Computed values

We ran r²SCAN+rVV10 with HSE06 band edges on tetragonal AlGaAs₂(100) [zincblende (110)] on top of cubic indium phosphide (110) (remark: not checked against measurements) and found that its ΔEv (film relative to the substrate) is 0.14 eV and its ΔEc (film relative to the substrate) is 0.51 eV.
We ran r²SCAN+rVV10 with HSE06 band edges on P-3m1 La2O2S(01-11) on I4/mmm Nd2O2Te(102) (remark: 4f levels left out) and found that its ΔEv (film relative to the substrate) is -2.16 eV and its ΔEc (film relative to the substrate) is -0.25 eV.
When tetragonal AlInAs₂(100) [zincblende (110)] on top of cubic cadmium sulfide (110) is calculated with r²SCAN+rVV10 with dielectric-dependent hybrid r²SCAN band edges (remark: not checked against measurements), the ΔEv (film relative to the substrate) is 1.60 eV and the ΔEc (film relative to the substrate) is 0.59 eV.
When P21/c As2Se3(010) on P-3m1 SrMg2Bi2(0001) is calculated with r²SCAN+rVV10 with HSE06 band edges, the ΔEv (film relative to the substrate) is -1.72 eV and the ΔEc (film relative to the substrate) is -0.32 eV.
When cubic gallium antimonide (100) on top of defect chalcopyrite zinc aluminum telluride (100) is calculated with r²SCAN+rVV10 with HSE06 band edges, the ΔEv (film relative to the substrate) is 0.90 eV and the ΔEc (film relative to the substrate) is -0.68 eV.
We ran r²SCAN+rVV10 with HSE06 band edges on rhombohedral RbLuO₂(0001) on top of trigonal BaMg₂As₂(0001) and found that its ΔEv (film relative to the substrate) is 0.81 eV and its ΔEc (film relative to the substrate) is 4.41 eV.
We ran r²SCAN+rVV10 with HSE06 band edges on F-43m GaAs(100) on F-43m CuBr(100), fit 2 (remark: not checked against measurements) and found that its ΔEv (film relative to the substrate) is 0.11 eV and its ΔEc (film relative to the substrate) is -0.77 eV. Experiment gives the interface of GaAs with CuBr a valence band offset of 0.85 eV (in size, photoemission) and a conduction band offset of 0.74 eV (CuBr's edge is the higher, photoemission).
We ran r²SCAN+rVV10 with HSE06 band edges on I-43d Bi4Si3O12(110) on I-42d CuBS2(101) and found that its ΔEv (film relative to the substrate) is -1.62 eV.
When F-43m InAs(100) on I-42d CdSnAs2(100), fit 3 is calculated with HSE06 (remark: not checked against measurements), the ΔEv (film relative to the substrate) is -0.07 eV and the ΔEc (film relative to the substrate) is 0.03 eV.
When tetragonal zinc tin arsenide (100) on top of cubic beryllium selenide (100) is calculated with r²SCAN+rVV10 with HSE06 band edges, the ΔEv (film relative to the substrate) is 1.54 eV and the ΔEc (film relative to the substrate) is -1.15 eV.
We ran r²SCAN+rVV10 with HSE06 band edges on R-3c AlF3(10-14) on F-43m SiGe(110) and found that its ΔEv (film relative to the substrate) is -7.74 eV and its ΔEc (film relative to the substrate) is 2.00 eV.
When cubic gallium antimonide (110) on top of tetragonal zinc tin arsenide (110) is calculated with r²SCAN+rVV10 with dielectric-dependent hybrid r²SCAN band edges (remark: not checked against measurements), the ΔEv (film relative to the substrate) is 0.52 eV and the ΔEc (film relative to the substrate) is 0.47 eV.
We ran r²SCAN+rVV10 with HSE06 band edges on Pnma NdGaO3(100) on F-43m AlP(110) (remark: 4f levels left out) and found that its ΔEv (film relative to the substrate) is -3.31 eV and its ΔEc (film relative to the substrate) is 0.10 eV.
We ran r²SCAN+rVV10 with HSE06 band edges on cubic bismuth orthosilicate (110) on top of silicon carbide (110) [F4̄3m] and found that its ΔEv (film relative to the substrate) is -2.12 eV.
We ran r²SCAN+rVV10 with dielectric-dependent hybrid r²SCAN band edges on cubic gallium phosphide (110) on top of cubic silicon(110) and found that its ΔEv (film relative to the substrate) is -0.48 eV. Measurements on the interface of Si with GaP find a valence band offset of 0.8 eV (Si's edge is the higher, (110) face, amorphous or crystalline Si on GaP(110), photoemission).
We ran HSE06 on tetragonal InGaP₂(001) [zincblende (100)] on top of cubic gallium arsenide (100), fit 2 (remark: not checked against measurements) and found that its ΔEv (film relative to the substrate) is -0.38 eV and its ΔEc (film relative to the substrate) is 0.08 eV. In experiments on the interface of GaAs with Ga0.5In0.5P, the valence band offset is 0.3 eV (GaAs's edge is the higher) and the conduction band offset is 80 meV, or 0.08 eV (Ga0.5In0.5P's edge is the higher, composition x about 0.5, photoluminescence).
When Fm-3m HgF2(100) on Fm-3m CaSe(100) is calculated with r²SCAN+rVV10 with HSE06 band edges, the ΔEv (film relative to the substrate) is -2.10 eV and the ΔEc (film relative to the substrate) is -2.46 eV.
When orthorhombic molybdenum trioxide (100) on top of orthorhombic phosphorus(010) is calculated with r²SCAN+rVV10 with HSE06 band edges, the ΔEv (film relative to the substrate) is -3.15 eV and the ΔEc (film relative to the substrate) is -0.34 eV.
We ran r²SCAN+rVV10 with HSE06 band edges on cubic silicon(110) on top of cubic copper(I) bromide (110) (remark: this method missed its lab check) and found that its ΔEv (film relative to the substrate) is 0.13 eV and its ΔEc (film relative to the substrate) is -0.94 eV.
We ran HSE06 on zinc-blende beryllium telluride (100) on top of tetragonal zinc silicon arsenide (100), fit 4 (remark: not checked against measurements) and found that its ΔEv (film relative to the substrate) is 0.33 eV and its ΔEc (film relative to the substrate) is 1.02 eV.
We ran r²SCAN+rVV10 with HSE06 band edges on trigonal hafnium disulfide (0001) on top of cubic gallium nitride (110) and found that its ΔEv (film relative to the substrate) is -0.59 eV and its ΔEc (film relative to the substrate) is -1.75 eV.
When orthorhombic Ag₂GeS₃(100) on top of tetragonal praseodymium oxytelluride (101) is calculated with r²SCAN+rVV10 with HSE06 band edges (remark: 4f levels left out), the ΔEv (film relative to the substrate) is -0.45 eV and the ΔEc (film relative to the substrate) is -1.08 eV.
We ran r²SCAN+rVV10 with HSE06 band edges on monoclinic alumina(100) on top of antifluorite sodium oxide (110) and found that its ΔEv (film relative to the substrate) is 0.34 eV and its ΔEc (film relative to the substrate) is 3.39 eV.
When I-42d MgGeAs2(110) on F-43m AlAs(110) is calculated with r²SCAN+rVV10 (remark: not checked against measurements), the ΔEv (film relative to the substrate) is 0.21 eV and the ΔEc (film relative to the substrate) is -0.25 eV.
When monoclinic SrBi₂O₄(100) on top of cubic gadolinium gallium garnet (110) is calculated with r²SCAN+rVV10 with HSE06 band edges (remark: 4f levels left out), the ΔEv (film relative to the substrate) is 0.47 eV and the ΔEc (film relative to the substrate) is -1.20 eV.
When F-43m InAs(100) on F-43m GaSb(100), fit 2 is calculated with HSE06, the ΔEv (film relative to the substrate) is -0.60 eV. In the lab, the interface of GaSb with InAs shows a valence band offset of 0.51 eV (GaSb's edge is the higher, (100) face, derived from measured 0.150 eV band overlap, superlattice optical absorption).
We ran r²SCAN+rVV10 with HSE06 band edges on monoclinic SrBi₂O₄(100) on top of silica(100) [I4̄2d] and found that its ΔEv (film relative to the substrate) is 2.49 eV and its ΔEc (film relative to the substrate) is -1.80 eV.
We ran r²SCAN+rVV10 with HSE06 band edges on Fm-3m MnO(100) on Fm-3m RbF(100) and found that its ΔEv (film relative to the substrate) is 3.47 eV and its ΔEc (film relative to the substrate) is -1.26 eV.
When P2/c InTaO4(010) on Fd-3m C(100) is calculated with r²SCAN+rVV10 with HSE06 band edges, the ΔEv (film relative to the substrate) is -2.94 eV and the ΔEc (film relative to the substrate) is -2.88 eV.
We ran r²SCAN+rVV10 with HSE06 band edges on rhombohedral sodium lutetium sulfide (101̄4) on top of cubic zinc selenide (110) and found that its ΔEv (film relative to the substrate) is -0.50 eV and its ΔEc (film relative to the substrate) is 0.40 eV.
We ran r²SCAN+rVV10 with HSE06 band edges on orthorhombic palladium tetrafluoride (110) on top of monoclinic vanadium pentoxide (001) and found that its ΔEv (film relative to the substrate) is -1.05 eV and its ΔEc (film relative to the substrate) is -0.93 eV.
We ran HSE06 on Fd-3m Si(100) on I-42d MgSiAs2(001), fit 3 (remark: this method missed its lab check) and found that its ΔEv (film relative to the substrate) is 0.54 eV and its ΔEc (film relative to the substrate) is -0.09 eV.